Calculated properties

Mn-for-B substitution in a suspended h-BN monolayer was studied in rev-vdW-DF2, where its stable defect charge q (EF = midgap) equals 0.00 e. Within dielectric-dependent range-separated hybrid r²SCAN, a neighbouring pair of O_Te substitutions in the same Te sublayer of a free-standing 2H-MoTe₂ monolayer (remark: a charge is only barely stable) is found to have a stable defect charge q (EF = midgap) of 0.00 e, a maximum stable defect charge q_max of 1 e and a q_min (stable charge states) of -1 e. Within r²SCAN+rVV10, an adatom of N on free-standing monolayer GaS is found to have a stable defect charge q (EF = midgap) of 0.00 e. the V_S–Ga_Sn defect complex in free-standing 1L 1T-SnS₂ was studied in rev-vdW-DF2, where its stable defect charge q (EF = midgap) equals 1 e. Substitutional As on the F site in rhombohedral YOF (chemical potentials referenced to the elemental phases) was studied in hybrid DFT (HSE06) (remark: not checked against measurements), where its q minimizing the formation energy E_f(q) at EF = Eg/2 above the VBM equals 2 e and its defect formation energy ΔHD,q (q = +4, EF = EV) equals -2.35 eV. Within r²SCAN+rVV10, Mn substituting for Pt in free-standing monolayer 1T-PtSe₂ is found to have a stable defect charge q (EF = midgap) of 0.00 e. Mo on W's site in free-standing monolayer WSe2 (2H) under 4% biaxial tension was studied in rev-vdW-DF2, where its stable defect charge q (EF = midgap) equals 0.00 e. 1T-HfS₂ (monolayer, free-standing), defect: Cr adatom was studied in rev-vdW-DF2, where its stable defect charge q (EF = midgap) equals 1 e. Si substituting for S in free-standing monolayer 1T-ZrS₂ was studied in dielectric-dependent range-separated hybrid r²SCAN (remark: a further charge may be stable; a charge is only barely stable), where its stable defect charge q (EF = midgap) equals 2 e, its maximum stable defect charge q_max equals 2 e and its q_min (stable charge states) equals -2 e. Y on W's site beside an adatom of H in free-standing monolayer 2H-WS2 was studied in dielectric-dependent range-separated hybrid r²SCAN, where its stable defect charge q (EF = midgap) equals -1 e, its maximum stable defect charge q_max equals 1 e and its q_min (stable charge states) equals -2 e. Within rev-vdW-DF2, Al-for-Se substitution in a freestanding monolayer of InSe is found to have a stable defect charge q (EF = midgap) of 0.00 e. Within r²SCAN+rVV10, an adatom of H on free-standing monolayer ZrNCl (β) is found to have a stable defect charge q (EF = midgap) of 1 e. Within hybrid DFT (HSE06), tellurium substituting for sulfur in a free-standing 2H Janus WSSe single layer is found to have a stable defect charge q (EF = midgap) of 0.00 e and a sole stable charge state of 0.00 e.